Ti5Si3B (P63/mcm)
functional: r2SCAN
average Bader volume of Ti: 10.1 Å3
average Bader volume of Si: 20.8 Å3
average Bader volume of B: 12.7 Å3

Pa(HPO3)2 (#164)
functional: r²SCAN+rVV10
EFG tensor eigenvalue V_zz for O: 8.32 ×10²¹ V/m²
electric field gradient asymmetry η at the oxygen nucleus: 0.08
absolute value of the nuclear quadrupole coupling constant of oxygen: 5.15 MHz
highest nuclear quadrupole resonance frequency of oxygen: 1.54 MHz

ScMn2SiC (#63)
functional: r2SCAN
formation energy from the elements: -0.45 eV per atom

C12H12FeO6 (#14)
functional: r²SCAN+rVV10
site-projected magnetic moment of Fe: 3.58 μB

Ca2AgZn (P4/mmm)
functional: r2SCAN
interband ε_2 at 0.5 eV: 20
interband ε_2 at 0.75 eV: 11
interband ε_2 at 1 eV: 6.4
interband ε_2 at 1.25 eV: 2.2
interband ε_2 at 1.5 eV: 1.3
interband ε_2 at 2 eV: 5.6

Gd2YNiPt2Sn3 (#38)
functional: r2SCAN
n(Ni 3d) per atom summed over filled states: 8.9
Ni 3d-band center vs. E_F (occupied states): -2.10 eV
n(Pt 5d) per atom summed over filled states: 9.0
Pt 5d-band center vs. E_F (occupied states): -3.59 eV
n(Sn 5s) per atom summed over filled states: 1.4
Sn 5s-band center vs. E_F (occupied states): -7.89 eV

Au2AgGe (Fm-3m)
functional: r2SCAN
interband ε_2 at 0.5 eV: 5.5
interband ε_2 at 0.75 eV: 6.3
interband ε_2 at 1 eV: 14
interband ε_2 at 1.25 eV: 29
interband ε_2 at 1.5 eV: 41
interband ε_2 at 2 eV: 30

BaMg2PtSi (#107)
functional: r2SCAN
g(E_F): 0.40 per eV per atom

PbGe3S4 (Pm)
functional: r²SCAN+rVV10
effective hole mass for density of states calculations: 1.3 m_0
effective density of states at the valence band edge at room temperature: 3.9e+19 cm⁻³
VB1–VB2 splitting: 0.37 eV

Rb2CaCu2Cl6 (#12)
functional: r²SCAN+rVV10
VB1–VB2 splitting: 0.01 eV

La6Sb2AsTe3 (C2/m)
functional: r²SCAN+rVV10
Sb 5p-band center vs. E_F (occupied states): -2.41 eV
n(As 4s) per atom summed over filled states: 1.5
As 4s-band center vs. E_F (occupied states): -10.62 eV
n(As 4p) per atom summed over filled states: 3.8
As 4p-band center vs. E_F (occupied states): -2.65 eV
n(Te 5s) per atom summed over filled states: 1.6

CaSc2Ga6 (#71)
functional: r2SCAN
interband ε_2 averaged over 800–2500 nm: 16

Na2HgAuBr6 (#1)
functional: r²SCAN+rVV10
size of the spin moment per gold atom with spin-orbit interaction included: 0.37 μB

C8H9CoNO6 (#2)
functional: r²SCAN+rVV10
nearest-neighbour bond length d(H–O): 0.97 angstrom
nearest-neighbour bond length d(N–H): 1.02 angstrom
nearest-neighbour bond length d(H–C): 1.08 angstrom
nearest-neighbour bond length d(C–O): 1.26 angstrom
closest C–C contact distance: 1.39 angstrom
nearest-neighbour bond length d(Co–O): 2.04 angstrom

PdSn4P2 (P2/m)
functional: r²SCAN+rVV10
shear modulus of elasticity: 28.3 GPa
Young's modulus of elasticity: 74.6 GPa
ν: 0.32
mass per unit volume: 6.12 g/cc
bulk modulus B: 65.2 GPa
A_U: 0.69

MgNi2Al9 (#141)
functional: r2SCAN
EFG tensor eigenvalue V_zz for Mg: -0.67 ×10²¹ V/m²
electric field gradient asymmetry η at the magnesium nucleus: 0.00
absolute value of the nuclear quadrupole coupling constant of magnesium: 3.23 MHz
highest nuclear quadrupole resonance frequency of magnesium: 0.970 MHz
EFG tensor eigenvalue V_zz for Ni: -1.31 ×10²¹ V/m²
electric field gradient asymmetry η at the nickel nucleus: 0.16

VRuAu (#129)
functional: r2SCAN
EFG tensor eigenvalue V_zz for V: 2.39 ×10²¹ V/m²
electric field gradient asymmetry η at the vanadium nucleus: 0.00
absolute value of the nuclear quadrupole coupling constant of vanadium: 3.01 MHz
highest nuclear quadrupole resonance frequency of vanadium: 0.644 MHz
EFG tensor eigenvalue V_zz for Ru: 2.69 ×10²¹ V/m²
electric field gradient asymmetry η at the ruthenium nucleus: 0.00

BaAs2Te4 (#43)
functional: r²SCAN+rVV10
average Bader volume of Ba: 28.6 Å3
average Bader volume of As: 26.2 Å3
average Bader volume of Te: 37.9 Å3

Mg2CrN3 (#36)
functional: r²SCAN with spin–orbit coupling
μ_orb of Cr (spins ∥ b): -0.010 μB
m_orb(Cr) for M ∥ c: -0.011 μB

BaCuAlGe2 (#119)
functional: r2SCAN
mass per unit volume: 5.89 g/cc

Rb2ScIO6 (#166)
functional: r2SCAN
VB1–VB2 splitting: 0.42 eV

TiNiIn5 (P4/mmm)
functional: r2SCAN
n(Ti 3d) per atom summed over filled states: 3.0
Ti 3d-band center vs. E_F (occupied states): -1.55 eV
n(Ni 3d) per atom summed over filled states: 8.9
Ni 3d-band center vs. E_F (occupied states): -2.21 eV
n(In 5s) per atom summed over filled states: 1.1
In 5s-band center vs. E_F (occupied states): -6.29 eV

La3CuGa3Ge2 (#189)
functional: r2SCAN
interband ε_2 averaged over 800–2500 nm: 35

ZnVO3 (#2)
functional: r²SCAN+U
average electron effective mass: 3.10 m_0

BaMg2Ag2In2 (#166)
functional: r2SCAN
n(Ba 5p) per atom summed over filled states: 6.0
Ba 5p-band center vs. E_F (occupied states): -13.95 eV
n(Ag 4d) per atom summed over filled states: 9.8
Ag 4d-band center vs. E_F (occupied states): -5.09 eV
n(In 5s) per atom summed over filled states: 1.6
In 5s-band center vs. E_F (occupied states): -5.27 eV

TiPd2In2 (#59)
functional: r2SCAN
g(E_F): 0.47 per eV per atom

ZnTeO4 (Pbcn)
functional: r²SCAN with spin–orbit coupling
VB spin splitting: 0.00 meV
valence-band spin-splitting coefficient α: 0.00 eV Å
conduction-band spin splitting: 0.00 meV
conduction-band spin-splitting coefficient α: 0.00 eV Å

Ba5SnBi2 (#62)
functional: r²SCAN+rVV10
m_e* (DOS): 1.0 m_0
electron effective density of states (Nc) at room temperature: 2.6e+19 cm⁻³
energy separation to the next conduction band: 0.02 eV
effective mass of holes: 1.4 m_0
effective hole mass for density of states calculations: 2.8 m_0
effective density of states at the valence band edge at room temperature: 1.2e+20 cm⁻³

Ca6Mg3In (#11)
functional: r2SCAN
formation energy from the elements: -0.16 eV per atom

SrMgNiZn2 (Imm2)
functional: r2SCAN
bulk modulus B: 51 GPa

CsAgSnBr4 (#11)
functional: r²SCAN+rVV10
nearest-neighbour bond length d(Ag–Br): 2.53 angstrom
nearest-neighbour bond length d(Sn–Br): 2.68 angstrom
nearest-neighbour bond length d(Cs–Br): 3.55 angstrom

YAgSe2 (#166)
functional: r²SCAN+rVV10
m_e* (DOS): 0.48 m_0
electron effective density of states (Nc) at room temperature: 8.4e+18 cm⁻³
energy separation to the next conduction band: 1.20 eV
effective mass of holes: 0.59 m_0
effective hole mass for density of states calculations: 0.93 m_0
effective density of states at the valence band edge at room temperature: 2.3e+19 cm⁻³